Simulation summary

crystal  space group  functional  result
LiAg₂PSe₄  I4̄  r²SCAN  Bader volume averaged over Li sites 3.8 Å3; Bader volume averaged over Ag sites 23.9 Å3; Bader volume averaged over P sites 15.4 Å3; Bader volume averaged over Se sites 31.7 Å3
TmBi2O4I  P4/mmm  r²SCAN  Bader volume averaged over Tm sites 12.1 Å3; Bader volume averaged over Bi sites 20.3 Å3; Bader volume averaged over O sites 13.2 Å3; Bader volume averaged over I sites 39.7 Å3
La₂Ag₄ZnAl₃  P4̄m2  r²SCAN  Bader volume averaged over La sites 23.6 Å3; Bader volume averaged over Ag sites 26.9 Å3; Bader volume averaged over Zn sites 17.2 Å3; Bader volume averaged over Al sites 13.7 Å3
C₂H₃AgN₃O₄Re  P1̄  r2SCAN+rVV10  Bader volume averaged over Ag sites 20.2 Å3; Bader volume averaged over Re sites 11.3 Å3; Bader volume averaged over C sites 8.0 Å3; Bader volume averaged over O sites 16.6 Å3; Bader volume averaged over N sites 12.1 Å3; Bader volume averaged over H sites 4.2 Å3
HfZr₂Al  P4/mmm  r²SCAN  Bader volume averaged over Hf sites 21.1 Å3; Bader volume averaged over Zr sites 19.1 Å3; Bader volume averaged over Al sites 23.4 Å3
Sr₃B₂N₄  Pm3̄m  r²SCAN  Bader volume averaged over Sr sites 18.0 Å3; Bader volume averaged over B sites 3.8 Å3; Bader volume averaged over N sites 21.7 Å3
Y3Mg3Zn2Al  P-62m  r²SCAN  Bader volume averaged over Y sites 19.1 Å3; Bader volume averaged over Mg sites 8.9 Å3; Bader volume averaged over Zn sites 37.9 Å3; Bader volume averaged over Al sites 47.7 Å3
Cs₄V₂Se₇  C2/m  r2SCAN+rVV10  Bader volume averaged over Cs sites 40.1 Å3; Bader volume averaged over V sites 10.9 Å3; Bader volume averaged over Se sites 41.8 Å3